DFT results

- YAgTe2 in P-42_1m, electron carriers: HSE06 + SOC S (900 K, doping 1e+18 cm⁻³) -674 μV/K, S (900 K, doping 1e+19 cm⁻³) -477 μV/K, S (900 K, doping 1e+20 cm⁻³) -287 μV/K, S (900 K, doping 1e+21 cm⁻³) -135 μV/K
- MgMnGe2O6 in C2/c, at 300 K: r²SCAN+U lattice contribution to the thermal conductivity along a within one grain of size 100 nm 4.5 W/m-K, grain-interior phonon thermal conductivity parallel to b at 100 nm grain size 3.9 W/m-K, intragranular κ_lat along the c axis (grain size 100 nm) 6.3 W/m-K
- HgO in P3221: r²SCAN + SOC intrinsic carrier concentration ni at T = 900 K 2.9e+16 cm^-3
- ZrZn2Ge2 in Cmcm: r2SCAN meta-GGA relative increase in electrical resistivity with temperature at room temperature 0.36 % per K, electrical resistivity at 77 K 5.3 μΩ·cm, 300 K resistivity of a 8 nm line along the most conductive of the three axes 46 μΩ·cm, current-weighted MFP at room temperature 6.8 nm, Drude momentum relaxation time at room temperature 10 fs, electronic heat conductivity λe at room temperature by the Wiedemann–Franz–Lorenz law 21 W/m-K
- K6MgO4 in P6_3mc, holes in the valence band: HSE06 + SOC S (600 K, doping 1e+18 cm⁻³) 739 μV/K, S (600 K, doping 1e+19 cm⁻³) 541 μV/K, S (600 K, doping 1e+20 cm⁻³) 343 μV/K, S (600 K, doping 1e+21 cm⁻³) 156 μV/K
- FeGa2Se4 in P-42m, at 600 K: r2SCAN meta-GGA lattice contribution to the thermal conductivity along a within one grain of size 100 nm 3.6 W/m-K, grain-interior phonon thermal conductivity parallel to b at 100 nm grain size 3.6 W/m-K, intragranular κ_lat along the c axis (grain size 100 nm) 2.5 W/m-K
- CdGa4Sb4S in R3m: r²SCAN+rVV10 calculated minimum direct band gap with spin-orbit coupling 0.19 eV
- TlMnF3 in Pm-3m: r²SCAN+U lattice vibrational free energy at 50 K 32 meV atom⁻¹, lattice vibrational free energy at 100 K 26 meV atom⁻¹, lattice vibrational free energy at 200 K 4 meV atom⁻¹, lattice vibrational free energy at 298 K -29 meV atom⁻¹, lattice vibrational free energy at 600 K -172 meV atom⁻¹, lattice vibrational free energy at 1000 K -420 meV atom⁻¹
- Ca2VO3 in P-3m1: r²SCAN+U Ca root mean square displacement (1D RMSD) at 0 K 0.043 Å, V root mean square displacement (1D RMSD) at 0 K 0.039 Å, O root mean square displacement (1D RMSD) at 0 K 0.054 Å
- Al2CS in P-4m2: r2SCAN meta-GGA calculated E_gap 0.80 eV
- HgZnSe2 in P-4m2: r²SCAN+rVV10 highest lattice vibrational frequency 223 cm-1, highest zone-centre LO frequency 223 cm-1, phonon band center 128 cm-1, θD (from mean phonon frequency) 245 K, largest frequency gap in the phonon band structure 0 cm-1, zero-point energy (ZPE) 23.7 meV atom⁻¹
- Sr2GdMoO6 in P2_1/c: r²SCAN+U Sr root mean square displacement (1D RMSD) at 298 K 0.089 Å, Gd root mean square displacement (1D RMSD) at 298 K 0.066 Å, Mo root mean square displacement (1D RMSD) at 298 K 0.058 Å, O root mean square displacement (1D RMSD) at 298 K 0.094 Å
- Rb2Ti(IO3)6 in R-3, at 300 K: r2SCAN meta-GGA cutoff frequency for 50% of the phonon heat transport in 100 nm grains 40 cm-1, cutoff frequency for 90% of the phonon heat transport in 100 nm grains 259 cm-1
- AsS2 in C2: r²SCAN and r²SCAN+rVV10 (remark: signs depend on the cell's orientation) lattice-mediated part of the Pockels coefficient r22 8.52 pm/V, lattice-mediated part of the Pockels coefficient r12 1.81 pm/V, lattice-mediated part of the Pockels coefficient r43 0.26 pm/V, lattice-mediated part of the Pockels coefficient r61 1.70 pm/V, lattice-mediated part of the Pockels coefficient r41 0.05 pm/V, lattice-mediated part of the Pockels coefficient r52 0.10 pm/V
- Th2N2S in P-3m1: r2SCAN meta-GGA volume 19.4 A^3/atom
- BaAlF6 in R-3m: r2SCAN meta-GGA average on-site force constant of Ba 65 N/m, average on-site force constant of Al 253 N/m, average on-site force constant of F 103 N/m